Calculated properties

Within HSE06 on r²SCAN geometries, an O atom (bonded to 1 In and 3 Ga at 1.93 to 2.26 Å) in amorphous indium gallium oxide with an atomic In:Ga ratio of 1:5 (pristine, quenched model 4) (remark: such values missed their lab check; a learned potential made the glass) is found to have a ¹⁷O quadrupolar coupling constant C_Q of -1.52 MHz.

Substitutional ruthenium on the gallium site in zincblende gallium(III) phosphide (energetically preferred configuration in each charge state) was studied in DD-r²SCAN (remark: the spin is unsure; not checked against measurements), where its Ω_rel for q = -1 with E_F at the valence-band maximum equals -3.2 Å3, its V_rel (q = -1, E_F = CBM) equals -0.4 Å3, its dE_f/dε_∥ ((001) biaxial strain, tension positive, charge state -1, E_F = E_VBM) equals 21 meV/%, its strain derivative of the defect formation energy for uniaxial stress along [110] (tensile strain positive), charge state -1, E_F at the VBM, minimum over defect orientations equals -12 meV/% and its max ∂E_form/∂ε for [110] uniaxial stress, tension positive, maximum taken over orientations, charge state q = -1, ε_F = VBM equals 33 meV/%.

a freestanding (100)-oriented antipolar Pbca Hf0.5Zr0.5O2 thin film with a thickness of 6 cation layers (indexed with a = 10.0 Å, b = 5.2 Å, c = 5.1 Å, alternating Hf/Zr layers, coverage of 2 HF per 27 Å² surface cell on each side) was studied in PBEsol on r²SCAN+rVV10 geometries (remark: not checked against measurements), where its surface energy per unit area (mean of both faces, relative to the crystal and free HF at 0 K) equals -0.8 J m-2, its excess energy over the bulk monoclinic (P21/c) polymorph and free HF molecules at 0 K equals -187.8 meV per cation and its E(parent bulk) − E(monoclinic P21/c bulk) equals 40.9 meV per cation.

the gas-phase ligand exchange SnCl2 + (CH3)2NNH2 → Sn(CH3N(CH3)NH)Cl + HCl was studied in PW6B95-D3(BJ)//ωB97X-D3(BJ), where its molar reaction enthalpy Δ_rH at T = 298 K equals 74.6 kJ mol⁻¹.

the gas-phase oxidative addition of SiH2Cl2 to Ru(CH2CHCHCH2)(CO)2 to form Ru(CH2CHCHCH2)(SiH2Cl)Cl(CO)2 was studied in ωB97X-D3(BJ), where its charge on the ruthenium centre in the product by Hirshfeld partitioning equals 0.26 e.

Within DFT (PBEsol), planar-constrained hexagonal h-AlN with 33.3% of the cations replaced by Y (0% biaxial strain relative to the wurtzite phase's (0001) plane, one Al32Y16N48 SQS cell) (remark: not checked against measurements) is found to have a cell length a of 3.350 Å and a c-axis lattice parameter of 4.832 Å.

Within ωB97M-V//ωB97X-D3(BJ), the gas-phase dissociation Zr(NHtBu)(OMe)3⁻ → Zr(NHtBu)(OMe)2 + OCH3⁻ (remark: not checked against measurements; the ion is at best metastable) is found to have a ΔE_diss(0 K) of 2.87 eV.

Within LAK on r²SCAN geometries, P-site-doped InP (F-43m) with 6.1×10²⁰ Sn atoms per cm³ (3.12% of that sublattice) (neutral dopants in a periodic supercell, lattice constants fixed at the undoped r2SCAN+rVV10 values, without SOC) (remark: not checked against measurements; its carriers are neither clearly free nor bound; the valence band edge is ill-defined) is found to have a calculated first moment of the minority-spin Sn p-derived in-gap band, measured from the VBM of 0.16 eV, a calculated E − E_V at the bottom of the minority-spin Sn p gap level of -0.05 eV, a calculated top of the minority-spin Sn p level in the gap above the valence band edge of 0.33 eV, a percent occupancy of the minority-spin Sn p level in the forbidden gap of 82 % and a Sn weight of the minority-spin Sn p gap level of 28 %.

Within DD-r²SCAN, substitutional phosphorus on the oxygen site in β-gallium(III) oxide (O site in a shell of 3 Ga, mean radius 1.91 Å, charge states +3 and +2 with net moments of 0 μB and 1 μB respectively, the +3 state being metastable) (remark: it has rearranged away from the named sites; a lower electronic state was found; one charge is never the lowest (negative U); one vibration describes it poorly; such values missed their lab check) is found to have a dimensionless Huang–Rhys coupling constant S for the defect relaxing in charge state +3 from its charge +2 geometry of 37, a ħω_eff, charge state q = +3, along the +3/+2 configuration coordinate of 68 meV and a ħω_eff, charge state q = +2, along the +3/+2 configuration coordinate of 36 meV.

Substitutional boron on the tin site in inverse spinel zinc orthostannate [P4_122, tetragonal] (μ_i = μ_i(pure element) for every species) was studied in r²SCAN with HSE06 band edges (remark: not checked against measurements), where its defect formation energy with E_F halfway between the VBM and CBM equals 1.22 eV and its favored charge state for the Fermi level at the gap center equals -1 e.

Within HSE06 on r²SCAN+rVV10 geometries, antipolar orthorhombic (Pbca) ZrO2 with Al on 12.5% of the cation sites and compensating vacancies on 3.12% of the O sites, with the dopants clustered on neighbouring sites (unstrained Zr28Al4O62 supercell) (remark: not checked against measurements) is found to have a highest occupied energy level vs. that of the polar Pca2_1 polymorph, aligned on the anions of -0.09 eV and a conduction band edge relative to that of the polar Pca21 phase, with levels aligned at the anions of 0.01 eV.

Within DFT (PBEsol), a single Mg atom adsorbed at the B step edge (triangular microfacet) of Hf(0001) (remark: the same calculation in r2SCAN+rVV10 missed its lab check on metal adatoms) is found to have an adatom adsorption energy at the lower step edge, referenced to the isolated atom (negative if bound) of -2.321 eV.

Within RPBE, a single Ir adatom at a B step (with a triangular microfacet) of Re(0001) is found to have an adatom energy at the step bottom relative to the terrace of -0.574 eV.

Within DFT (PBEsol), polar orthorhombic (Pca21) HfO2 with uncompensated vacancies on 3.12% of the O sites (clamped to the polar phase's (001) plane at -2% biaxial strain, in its own lowest orientation, Hf32O62 cell) (remark: not checked against measurements) is found to have a relative energy with respect to the ferroelectric Pca2_1 film of -19.3 meV per formula unit.

Within HSE06 + one-dimensional multiphonon theory, Ge on Si's site next to Ge on Si's site in beta-Si3N4 [P63/m] (net spin 1 μB at charge -1 and 0 μB at charge -2, in a metastable form at charge -1) (remark: it has rearranged away from the named sites; one charge is never the lowest (negative U); from an extrapolated curve; other routes probably dominate; such values missed their lab check badly, and real capture can be far faster) is found to have a hole-capture cross section of the -2 charge state at 300 K, direct multiphonon process of 1.2e-21 cm², a hole-capture cross section of the -2 charge state at 150 K, direct multiphonon process of 4.6e-22 cm², a hole-capture cross section of the -2 charge state at 450 K, direct multiphonon process of 4.4e-21 cm², a C_p (300 K, direct multiphonon capture, defect charge q = -2 before capture) of 1.4e-14 cm³/s and an E_a(σ_p) near 300 K, q = -2 before capture of 0.06 eV.

the polar Pca2₁ phase of ZrO2 with 3.12 cat.% Zn and compensating vacancies on 1.56% of O sites (Zr31ZnO63 SQS (one configuration), (001) film strained biaxially by -2%, collective polarization reversal with role reversal of polar and spacer layers) was studied in r²SCAN+rVV10, where its cell volume per cation at the saddle point equals 33.01 Å3 and its calculated electronic band gap (at the transition state) equals 4.1 eV.

Within PW6B95-D3(BJ)//ωB97X-D3(BJ), the gas-phase ligand exchange PtH2(CH3)Cp + BH3 → PtH3Cp + BH2CH3 (remark: not checked against measurements; a lower saddle may exist; part of the path wasn't followed, so the barrier may be higher) is found to have an enthalpy of activation at 298 K measured from the separated reactants along the singlet path of 56.6 kJ mol⁻¹.

Within a mean-field microkinetic model on rev-vdW-DF2 (worse than guessing on published processes), the [RhCl(PF3)2]2/SiH2I2 thermal ALD process for RhSi on Si-terminated RhSi(011) (MnP type, b < a < c setting) (doses: 10 Pa for 2 s then 100 Pa for 10 s, with 5 s purges) (remark: this model missed its lab check; growth from the precursor alone may be false; some by-products' volatility is assumed; saturation is unsure, as dense layers rebuild the surface; by-products leave only because the model's crowding weakens their binding; self-limited growth; not yet steady; the deposit may be partly another silicide or the metal) is found to have a net growth per cycle of rhodium at a deposition temperature of 300 °C of 3.2 atoms/nm² and a net growth per cycle of silicon at a deposition temperature of 300 °C of 4.2 atoms/nm².

Within RPBE//rev-vdW-DF2, the reaction Zr(CH3)2Cp2* → Zr(cyclo[CCHCHCHCH])(CH3)2(Cp)* + H* on Si-terminated ZrSi2(021) (axes c < a < b) (remark: this method puts whole depositions too far uphill) is found to have a reaction energy with each species adsorbed separately of -0.15 eV.

Within r²SCAN-D4/SMD//B3LYP-D4, Sc–N bond cleavage in ScF2(H2O)-NHSc(OH)2(H2O) (a cluster model of ScN) by HF2⁻ in aqueous solution (plus 3 explicit H2O, etchant conc. 1 M, route beginning with attachment of the incoming group to the metal) (remark: this method missed its lab check; includes the metal's uptake of water; the metal may hold too few waters; forms with a further bridge, which can be much lower, were left out) is found to have a relative Gibbs energy of the post-reaction complex (25 °C, separated reactants as zero) of -206.8 kJ mol⁻¹.

Within r²SCAN on HSE06 geometries, a substitutional hafnium atom in carbon [Fd-3m, cubic] (charge -1, spin 1/2, about D2d symmetry, nucleus: C with 4 C at 1.53 to 1.55 Å, 4.38 Å from the atom with the most spin, mean of 8 alike) is found to have an atomic spin population (Voronoi partitioning) of 0.003 electrons.

Within HSE06 hybrid DFT, substitutional arsenic on the fluorine site in rhombohedral yttrium oxyfluoride (remark: a charge may not be stable) is found to have a ZPL energy for hole capture by the +1 charge state of 3.32 eV, a reorganisation energy λ for hole capture by a centre of charge +1 of 2.25 eV, a PL band maximum ħω_max for radiative capture of a VBM hole in charge state +1 of 1.07 eV and a spectral width of the emission at T = 300 K (h⁺ capture, initial q = +1) of 0.87 eV.

Within optB88-vdW on rev-vdW-DF2 geometries, an ordered monolayer of the phosphonic acid C11H23O3P (R-PO(OH)2 → RPO3H* + ½ H2, R = undec-10-enyl) on pristine W(110) (areal density 4.04 nm⁻², 2-molecule supercell) (remark: this kind of calculation missed its lab check; such changes were mostly too negative; noisy by about 0.05 eV) is found to have a work function shift relative to the uncoated surface of -2.60 eV.

gaseous HfC10H27N3Si in the saturated vapor over solid Hf2(C6H15NSi)2(NMe2)4 (C6H15NSi has SMILES CC[Si]([N-2])(CC)CC) (molecular crystal, P21/c symmetry, primitive-cell Z = 2, hypothetical structure with the Ti analogue as template) was studied in rev-vdW-DF2 (remark: this method missed its lab check on differences between like compounds; melting and decomposition are ignored; this method overstates metal-organics' vapor pressures, on average over tenfold; this functional's sublimation energies depend on the pseudopotentials), where its mole fraction in the saturated vapor at a total pressure of 1 Torr equals 8.1e-25.

Within B2GP-PLYP-D3(BJ)//ωB97X-D3(BJ), the gas-phase dissociative ionization e⁻ + Co(acac)(C4H6) → Co(C4H6) + acac⁺ (rearranged) + 2 e⁻ (acac: acetylacetonato, ligand: butadiene) (remark: not checked against measurements; a ground state's spin is unsure) is found to have a thermochemical reaction threshold ΔE(0 K) of 12.76 eV.

Within r²SCAN on r²SCAN+rVV10 geometries, intact adsorbed SiH4 on monoclinic HfO2 with a fluorinated (001) face carrying bridging fluorine at an areal density of 7.6 nm⁻² (coverage 0.95 × 10¹⁴ cm⁻²) (remark: one of several forms of this termination; the surface is metastable, as it has a lower form) is found to have an adsorbate-induced vacuum level shift relative to the adsorbate-free surface of -0.41 eV.

Within HSE06 hybrid DFT, W on Zn's site with added H near the interface of amorphous HfO2 on amorphous InGaZn4O7 (0.3 Å into the amorphous HfO2 from interface 1) (remark: one site in one model; its depth differs with its charge) is found to have a M_tot (spin) for charge state +1 of 2 μB and a largest atomic Hirshfeld spin population, on W, charge state +1 of 1.51 μB.

Within harmonic transition-state theory on RPBE//rev-vdW-DF2, the reaction Si2H6* + Cl* → SiH3SiH2* + HCl* on Co/Si-terminated CoSi(100) precovered with 8.5 Cl per nm² (1.17 nm² cell) (remark: the surface itself rearranges; the layer rearranges into a higher form than its reference, and a lower one may exist) is found to have a log₁₀(k_−1/s⁻¹), reverse step, per site with θ = 1 for each reacting adsorbate, T = 300 °C of -0.5.

Within PBEsol with a finer k-mesh on r²SCAN+rVV10 geometries, a short-circuited capacitor of tetragonal P4mm PbTiO3 (001) between a SrO-terminated SrRuO3(001) bottom electrode and a Pd(001) top electrode (17 cation planes thick, ending in TiO2, cubic perovskite SrRuO3 and fcc Pd strained to fit the film, abrupt single-domain model) (remark: not checked against measurements) is found to have a ΔE (P_up state minus P_down state) of 0.30 J m-2.

Within rev-vdW-DF2, an AbC AbC parallel bilayer of CdI2-structured CaBr2 (atomic planes listed from the bottom, A/B/C for anions and a/b/c for cations) (remark: not checked against measurements) is found to have a VBM relative to the vacuum level above of -7.567 eV and an E_CBM w.r.t. the vacuum above the top surface of -2.903 eV.

Bismuth diffusion via vacancies in tungsten disilicide [I4/mmm, tetragonal] (substituting for Si, as a complex with a vacant Si site) was studied in optB86b-vdW on r²SCAN geometries (remark: not checked against measurements; activation energies built on it missed their lab check), where its in-plane migration barrier, (001) plane equals 1.07 eV, its upper-bound activation energy for migration in three dimensions equals 1.86 eV and its highest saddle-point energy for solute jumps, relative to the most stable solute–vacancy pair equals 0.50 eV.

La on Zr's site next to a vacancy of O in monoclinic ZrO2 [P21/c] (charge 0, spin 1/2, on the O site with 3 Zr at a mean 2.09 Å, about C1 symmetry, nucleus: Zr with 6 O at 2.03 to 2.28 Å, with the most spin) was studied in PBEsol on HSE06 geometries (remark: hardly checked against measurements for such a metal; the orbital term is left out, and may be large; the isotropic part lacks core polarization), where its anisotropic component (A∥ − A_iso)/2 of the ⁹¹Zr hyperfine tensor equals -14.8 MHz.